First-principles data

According to PBEsol, the (010) surface plane of Ag₂AuGaF₆ (C2/m, no. 12) (film thickness 8.5 Å) has an ionization energy of 6.52 eV.
According to AM05, neutral aluminum on the silver site in BaAgAlGe₂ (I4̄m2, no. 119) (25 atoms/cell) has a density of states within about 0.4 eV of the Fermi level of 0.393 states/eV per atom.
According to r2SCAN, N substituting for C (next to 3 Si and 1 W) in WSi5C6 (P2) (1 in 12) has a lattice constant a of 4.415 Å, a lattice constant b of 4.437 Å, a lattice constant c of 7.003 Å, a mean distance from the doped site to its 4 nearest neighbours of 1.925 Å and a change in volume per atom of -0.861 %.
At the PBEsol level, a thin (001)-oriented layer of VCuAl (t ≈ 8 Å, outermost Cu atoms replaced with Mn) shows a mean distance to the nearest neighbour of 2.561 Å, a height between the outermost atoms of 7.277 Å and a distance from a replaced site to the nearest atom of the rest of the film of 2.618 Å.
According to HISS+SOC, the (001) surface plane of Ta₂WMn (Pmma, no. 51) (film thickness 8.8 Å) has a work function of 5.14 eV.
At the PBEsol level, Sr₂FeO₃F (I4mm, no. 107) shows a largest spin moment on one atom of 3.341 μB.
At the SCAN+rVV10 level, Cr4AlTe8 (F-43m) shows a density of states within about 0.4 eV of the Fermi level of 0.265 states/eV per atom, a spin polarisation near the Fermi level of 50.95 % and a largest spin moment on one atom of 3.299 μB.
At the LDA level, a tin substitutional on gallium in niobium gallium carbide MAX phase (P6₃/mmc, no. 194) (substitution level 1/8) shows a density of states within about 0.4 eV of the Fermi level of 0.427 states/eV per atom.
At the r2SCAN level, the (112̄0) surface plane of Hf₂CSb (R3̄m, no. 166) (film thickness 6.8 Å) shows a work function of 3.97 eV.
According to r2SCAN, the (101̄1) surface plane of Ca₄Se₃ (R3̄m, no. 166) (film thickness 10.6 Å) (remark: doubtful: the cells may differ in a second way, such as a distortion that only some of them made, so their differences needn't come from the stated change) has a distance between the film's outermost nuclei of 10.24 Å.
According to r2SCAN, the (100) surface plane of Ir₃CuZn₄ (I4/mmm, no. 139) (film thickness 4.2 Å) has a work function of 4.67 eV.
At the PBEsol+D3(BJ) level, NaCuC₂ (P4/mmm, no. 123) (remark: doubtful: it includes the strain energy of another functional's geometry) shows a formation energy of 0.52 eV per atom.
According to HSEsol, a neutral N-on-C antisite (site 2 of 2) in Ta4WC2N3 (Cm) (30-atom cell) has a density of states within about 0.4 eV of the Fermi level of 0.237 states/eV per atom.
According to MACE-MPA-0 (machine-learned potential), the (101) surface plane of Mn₃Si₄ (I4/mmm, no. 139) (film thickness 8.5 Å) has a surface energy of 1.95 J/m².
According to PBEsol, a sodium substitutional on silicon in trinickel silicide (Pm3̄m, no. 221) (substitution level 1/8) has a density of states within about 0.4 eV of the Fermi level of 0.832 states/eV per atom, a spin polarisation near the Fermi level of -3.18 % and a largest spin moment on one atom of 0.033 μB.
According to rigid-ion Morse (force field), Fe₂GeO₅ (Cmcm, no. 63) has a lowest optical phonon at the zone centre (negative if imaginary) of 99.56 cm⁻¹.